We ran MACE-MPA-0 (machine-learned potential) on a (001)-oriented surface of NSc₂Zn (Cmcm, orthorhombic) (film 13.3 angstroms in thickness) and found that its surface energy γ is 1.34 J/m2.
When a (11-20)-oriented surface of Hf₂InN (R3m, rhombohedral) (film 6.4 angstroms in thickness) is calculated with r2SCAN+SOC (remark: doubtful: it includes the strain energy of another functional's geometry), the surface energy γ is 1.78 J/m2.
We ran r2SCAN+D3(BJ) on a (100)-oriented surface of As₅Ga₂In₃ (C2, monoclinic) (film 4.7 angstroms in thickness) and found that its surface energy γ is 1.12 J/m2.
We ran DFT-PBEsol on a (110)-oriented surface of KNaRbSb (F-43m, cubic) (film 11.5 angstroms in thickness) and found that its surface energy γ is 0.28 J/m2.
When a (101)-oriented surface of rutile IrO₂ (film 7.7 angstroms in thickness) is calculated with DFT (r2SCAN), the surface energy γ is 2.02 J/m2.
We ran hybrid DFT (HSE06) on a (010)-oriented surface of PdZn₅ (Amm2, orthorhombic) (film 4.2 angstroms in thickness) (remark: doubtful: it includes the strain energy of another functional's geometry) and found that its surface energy γ is 1.13 J/m2.
When a (100)-oriented surface of B₂IrPt₂ (C2/m, monoclinic) (film 12.1 angstroms in thickness) is calculated with DFT (r2SCAN), the surface energy γ is 1.92 J/m2.
When a (100)-oriented surface of Ag₂CdS₄Si (I-42m, tetragonal) (film 11.0 angstroms in thickness) is calculated with PET-MAD-S 1.6 (machine-learned potential), the surface energy γ is 0.70 J/m2.
We ran SOGGA on the (100) surface of PdAgF4 (C2/m) (10.7 Å film) (remark: doubtful: it includes the strain energy of another functional's geometry) and found that its surface energy γ is 0.16 J/m2.
When the (110) surface of MnCo4Pd (P2/m) (8.9 Å film) is calculated with DFT-PBEsol, the surface energy γ is 2.45 J/m2.
When a (10-10)-oriented surface of AlNi₅ (P-62m, hexagonal) (film 3.7 angstroms in thickness) is calculated with r2SCAN+rVV10 (remark: doubtful: it includes the strain energy of another functional's geometry), the surface energy γ is 2.75 J/m2.
We ran DFT (r2SCAN) on a (10-10)-oriented surface of AuBaMg (P-62m, hexagonal) (film 14.0 angstroms in thickness) and found that its surface energy γ is 0.60 J/m2.
We ran hybrid DFT (HSE06) on a (10-10)-oriented surface of Ba₄GeSi (R-3m, rhombohedral) (film 9.6 angstroms in thickness) (remark: doubtful: it includes the strain energy of another functional's geometry) and found that its surface energy γ is 0.39 J/m2.
When a (001)-oriented surface of GeNbSc (I4/mmm, tetragonal) (film 14.8 angstroms in thickness) is calculated with hybrid DFT (HSE06) (remark: doubtful: it includes the strain energy of another functional's geometry), the surface energy γ is 1.00 J/m2.
When a (100)-oriented surface of Au₂BaCa₂ (I4/mmm, tetragonal) (film 9.6 angstroms in thickness) is calculated with SevenNet-0 (machine-learned potential), the surface energy γ is 0.25 J/m2.
We ran DFT (LDA) on a (10-10)-oriented surface of AlTi₂ (P6₃/mmc, hexagonal) (film 15.6 angstroms in thickness) (remark: doubtful: it includes the strain energy of another functional's geometry) and found that its surface energy γ is 2.49 J/m2.
When a (11-20)-oriented surface of Cu₂Ga₂MgSr (P-3m1, trigonal) (film 4.3 angstroms in thickness) is calculated with hybrid DFT (HSE06) (remark: doubtful: it includes the strain energy of another functional's geometry), the surface energy γ is 0.90 J/m2.
When a (11-20)-oriented surface of Mo₂N₄TiV (P-6m2, hexagonal) (film 5.6 angstroms in thickness) is calculated with DFT-PBEsol, the surface energy γ is 2.86 J/m2.
We ran hybrid DFT (HSE06) on a (110)-oriented surface of AgScZn₂ (Fm-3m, cubic) (film 18.0 angstroms in thickness) (remark: doubtful: it includes the strain energy of another functional's geometry) and found that its surface energy γ is 1.19 J/m2.
When a (100)-oriented surface of InRh₃ (I4/mmm, tetragonal) (film 5.9 angstroms in thickness) is calculated with HISS (remark: doubtful: it includes the strain energy of another functional's geometry), the surface energy γ is 2.18 J/m2.
We ran PBEsol+U+SOC on the (100) surface of HoVO4 (I41/amd) (3.6 Å film) (remark: doubtful: it includes the strain energy of another functional's geometry) and found that its surface energy γ is 0.62 J/m2.
We ran TM on a (10-11)-oriented surface of PdRh (P-3m1, trigonal) (film 9.1 angstroms in thickness) (remark: doubtful: it includes the strain energy of another functional's geometry) and found that its surface energy γ is 2.53 J/m2.
We ran DFT-PBEsol on the (010) surface of Ti2Te3 (C2/m) (7.5 Å film) and found that its surface energy γ is 0.88 J/m2.
When a (100)-oriented surface of MoV₈ (I4/mmm, tetragonal) (film 13.4 angstroms in thickness) is calculated with hybrid DFT (HSE06) (remark: doubtful: it includes the strain energy of another functional's geometry), the surface energy γ is 2.64 J/m2.